DFT results

According to HSE06 hybrid DFT, C at the F position (C_F) in trigonal YOF has a nearest-neighbour distance d_NN of C (neighbour: O), charge +5 of 1.28 Å, a C dopant offset from the lattice site at q = +5 of 1.26 Å, a nearest-neighbour distance d_NN of C (neighbour: O), charge +3 of 1.31 Å, a C dopant offset from the lattice site at q = +3 of 0.45 Å, a nearest-neighbour distance d_NN of C (neighbour: O), charge +1 of 1.36 Å and a C dopant offset from the lattice site at q = +1 of 0.64 Å.

At the B2GP-PLYP-D3(BJ)//ωB97X-D3(BJ) level, the gas-phase dissociative ionization e⁻ + Hnacnac → CH3NHCCHC(CH3)NCH3 + CH3⁺ + 2 e⁻ (parent molecule: N,N'-dimethyl-2,4-pentanediimine (enamine)) (remark: this method's mean absolute error is over its lab check's limit) shows a thermochemical threshold at 0 K of 14.00 eV.

At the B2GP-PLYP-D3(BJ)//ωB97X-D3(BJ) level, gaseous HfMe4 (name: tetramethylhafnium) (remark: not checked against measurements) shows a vertical ionization energy of 9.37 eV and an IP_ad of 8.68 eV.

At the LAK on r2SCAN geometries level, an In atom (bonded to 5 O at 2.06 to 2.20 Å) in amorphous InGaO_x (In/Ga = 2/1) (undefected host, quenched structure no. 2) (remark: such values missed their lab check, which had only other elements; a learned potential made the glass) shows a ¹¹⁵In quadrupolar coupling constant C_Q of 175 MHz.

According to r2SCAN with half a core hole, an O atom (neighbours Ga at 1.82 Å (which has 4 O), Zn at 1.96 Å (4 O), Zn at 1.98 Å (4 O)) in amorphous 1:1:4 indium-gallium-zinc oxide (no defects, quench #1, broadening = 1 eV, energy calibrated to expt. ZnO peak) (remark: not checked against measurements; a learned potential made the glass) has an O K-edge σ_abs at peak 1 of 3 of 1.00 Mb, an oxygen K-edge photoabsorption cross section at peak 2 of 3 of 1.29 Mb and an O K-edge XANES peak cross-section (peak 3 of 3) of 0.54 Mb.

According to rev-vdW-DF2, OH adsorbed on Si-terminated CoSi2(111) precovered with 16.1 Si per nm² (1.12 nm² cell) (remark: this method missed its lab check on clean surfaces) has a formation energy w.r.t. H₂O(g) + H₂(g) of -1.05 eV and a ΔΔE_ads vs. clean surface (positive = weaker binding) of -0.35 eV.

At the ωB97M-V//ωB97X-D3(BJ) level, the gas-phase abstraction Ru(EtCp)2 + H → Ru(cyclo[C(CHCH3)CHCHCHCH])(EtCp) + H2 (remark: this method missed its lab check on activation energies) shows an activation enthalpy ΔH‡ at 298 K for the doublet pathway from isolated reactants of 23.1 kJ/mol.

At the a mean-field microkinetic model on RPBE//rev-vdW-DF2 (worse than guessing on published processes) level, thermal atomic layer deposition of Mo on Mo(321) from MoO₂Cl₂ and Si₂H₆, with MoO₂Cl₂ dosed first (doses: 10 Pa for 2 s then 100 Pa for 10 s, with 5 s purges) (remark: this model missed its lab check; every site acts as a step edge in the model; some by-products' volatility is assumed; saturation is unsure, as dense layers rebuild the surface; no growth of Mo, with solid SiO2 favoured; that may be false, as this functional puts deposition too far uphill) shows a net per-cycle Mo growth at 100 °C of 0.00 atoms/nm², a net per-cycle Mo growth at 200 °C of 0.00 atoms/nm², a net per-cycle Mo growth at 300 °C of 0.00 atoms/nm² and a net per-cycle Mo growth at 400 °C of 0.020 atoms/nm².

According to HSE06 (relaxed in HSE06), low-density a-InGaZnO₄ (5.53 g/cm³) with interstitial F (at a site where it rests at charge -1 as a fluoride ion, with F bonded to Zn at 1.99 Å, In at 2.22 Å, Zn at 2.25 Å, In at 2.52 Å, Fermi level at the conduction band minimum, against ½F2) (remark: a learned potential made the glass; not checked against measurements; one site in one model) has an energy of formation for charge state -1 of -3.34 eV.

According to r2SCAN meta-GGA, an unsupported 2.95-nm-thick nanosheet with (110) faces, made of cubic AlRu (Pm3̄m, #221) (14 layers of atoms, upper face decorated with ordered oxygen adatoms (7.9 nm⁻²), J ∥ [001], T = 300 K) (remark: not checked against measurements; magnetic here, unlike the bulk, perhaps spuriously; functionals differ widely on its moments) has a Sharvin conductance per unit width with E_F shifted by -0.2 eV of 46.5 G₀/nm, a Sharvin conductance per unit width with E_F shifted by -0.1 eV of 45.5 G₀/nm, a Sharvin conductance per unit width with E_F shifted by +0.1 eV of 40.4 G₀/nm and a Sharvin conductance per unit width with E_F shifted by +0.2 eV of 36.3 G₀/nm.

According to DD-PBE0 on HSE06 geometries, Y at the Si position (Y_Si) in 4H-SiC (P6₃mc, #186) (4H polytype, charge 0, spin 1/2, on the quasi-cubic site of Si, about Cs symmetry, nucleus: Si with 4 C at 1.87 to 1.89 Å, 4.46 Å from the atom with the most spin, mean of 2 alike) (remark: rough, as it's sensitive to the k-mesh; the isotropic part lacks core polarization) has an isotropic part of the ²⁹Si hyperfine tensor of -0.90 MHz and a ²⁹Si anisotropic hyperfine parameter b (with A∥ = a + 2b) of -2.73 MHz.

According to RPBE on rescaled r2SCAN geometries, a freestanding NW (wire axis ∥ [110], D = 0.43 nm) of tetragonal TaAs (I4₁md, #109) (4-atom Ta₂As₂ repeat unit) (remark: this method missed its lab check on elements' work functions) has a workfunction ϕ of 4.47 eV.

At the ωB97X-D3(BJ) level, gaseous H3PO4⁻ (doublet, anion of: phosphoric acid) (remark: the ion is at best metastable) shows a net charge on each OH group from Hirshfeld population analysis of -0.28 e, a net atomic charge of phosphorus in the Hirshfeld scheme of 0.28 e, a q_Hirshfeld of the O atom not bonded to H of -0.45 e, a Hirshfeld spin population of each OH fragment of 0.25, a P Hirshfeld spin population of 0.25 and a Hirshfeld ρ_spin(O not bonded to H) of 0.01.

According to DFT (PBEsol), silicon atoms randomly occupying cobalt lattice sites in cubic CoSi (P2₁3, #198) (6.2 defects per 100 lattice sites, i.e. 12% of the Co sublattice) (remark: not fully relaxed) has a volumetric mass density of 6.28 g/cm³ and a relative volume difference from the pristine crystal with the same number of sites (uncertain by 0.5 percentage points or more) of 4.2 %.

According to DD-RSH-CAM, Co at the Ti position (Co_Ti) in tetragonal TiBaO₃ (P4mm, #99) (remark: the perfect host is probably unstable at 0 K) has a nearest-neighbour distance d_NN of Co (neighbour: O), charge +3 of 1.75 Å, a Co dopant offset from the lattice site at q = +3 of 0.57 Å, a nearest-neighbour distance d_NN of Co (neighbour: O), charge +2 of 1.86 Å, a Co dopant offset from the lattice site at q = +2 of 0.22 Å, a nearest-neighbour distance d_NN of Co (neighbour: O), charge +1 of 1.89 Å and a Co dopant offset from the lattice site at q = +1 of 0.23 Å.

According to r2SCAN-D4//ωB97X-D3(BJ), the gas-phase dissociative ionization e⁻ + CH2NMe2 → MeN=CH2 + CH3⁺ + 2 e⁻ (parent molecule: dimethylaminomethyl radical) (remark: not checked against measurements) has a thermochemical threshold at 0 K of 11.00 eV.

According to r2SCAN meta-GGA, complex of one Al atom on an Cu site and one Cu vacancy in trigonal Al₃Cu₂ (P3̄m1, #164) (remark: not checked against measurements; a lower path may exist) has a pressure derivative of the migration enthalpy, ∂H_m/∂p, for jumps within the basal plane of 4.2 Å^3, a Vineyard prefactor of the jump rate, basal-plane hop of 5.2 THz and a magnitude of the imaginary frequency at the saddle point for basal-plane migration of 1.9 THz.

At the transition-state theory with Eckart tunneling on PW6B95-D3(BJ)//ωB97X-D3(BJ) level, the gas-phase conversion of Ir(acac) into IrH(acac)(NH₂) by oxidative addition of NH₃ (acac: acetylacetonate) (remark: the same calculation in ωB97M-V missed its lab check on rates; in ωB97M-V at 300 °C it's limited by collisions, so only an upper bound; overstated, as the saddle lies below the reactants; may be far slower at low pressure) shows a log10 k_HPL at 100 °C (k in cm³/molecule/s) of -9.3, a log10 k_HPL at 200 °C (k in cm³/molecule/s) of -9.2, a log10 k_HPL at 300 °C (k in cm³/molecule/s) of -9.2 and a log10 k_HPL at 400 °C (k in cm³/molecule/s) of -9.2.

At the r2SCAN+rVV10 level, H2 adsorbed on amorphous SiO2 with 4.1 OH per nm², carrying the product of O-H* + Mo(NtBu)2(NMe2)2 → O-Mo(NtBu)2(NMe2)* + HNMe2 (1.45 nm² cell) (remark: one patch of a glass that a learned potential made; the slab has a lower form) shows a supercell dipole moment change due to adsorption, positive when the positive end points to the vacuum of -0.01 e Å, a ZPVE contribution to the adsorption energy of 0.05 eV and a harmonic ΔS of adsorption at 250 °C and 1 bar of -67 J/(mol K).

At the ωB97M-V//ωB97X-D3(BJ) level, gaseous NClBr2 (name: dibromochloroamine) shows an energy change on structural relaxation of the cation after vertical ionization of -0.75 eV and an energy of the relaxed anion relative to the anion at the neutral geometry of -1.03 eV.

According to RPBE on rescaled r2SCAN geometries, the substitutional Al-Si pair (both on Cu sites) in cubic Cu (Fm3̄m, #225) (3.61 Å pair in a 108-site cell, parent sites 3.57 Å apart, 4 host atoms common to both first shells) (remark: the same calculation in r2SCAN missed its lab check on indium's pairs in Cu and Ag; may not be converged with the k-mesh) has a binding energy (positive for attraction) of 0.000 eV.

According to r2SCAN meta-GGA, a Ga atom (bonded to 4 O; 3.76 Å from the defect) at interstitial H (charge +1; as a hydroxyl; nearest metals Ga at 2.4 Å, In at 2.7 Å, In at 2.7 Å, Ga at 3.0 Å and Zn at 3.3 Å) in amorphous 1:3:2 indium-gallium-zinc oxide (remark: not checked against measurements; a learned potential made the glass; without the cell's charged background, about 0.2 eV higher per unit of positive charge; with the core hole its sign may differ) has a Ga 1s XPS binding energy shift (initial-state approximation) referenced to the mean of all Ga sites in the defect-free film of 0.13 eV and a ΔE_B(Ga 1s, initial state) with respect to the same site in the defect-free cell of 0.06 eV.

At the r2SCAN+rVV10 level, polar Pca2₁ orthorhombic Hf₀.₅Zr₀.₅O₂ (Hf₁₆Zr₁₆O₆₄ SQS (one configuration), (111) film strained biaxially by -3%, collective polarization reversal, anions crossing the cation planes, Pbcm-mediated) shows a volume per cation site at the transition state of 31.76 Å^3 and a calculated bandgap (at the transition state) of 4.36 eV.

At the r2SCAN+rVV10 level, a free-standing (100) film of 2 cation layers cut from polar orthorhombic (Pca21) Hf0.5Zr0.5O2 (polar axis c, Hf and Zr in alternate planes, with 2 × (O replaced by 2 F) on each face per 26 Å² cell) (remark: the same calculation in HSE06 missed its lab check; the k-mesh can miss a band edge) shows a bulk-based ionization potential (IP) of the positive polar face of 9.68 eV and an ionization energy (IE) from the bulk VBM at the face with negative polarization charge of 9.61 eV.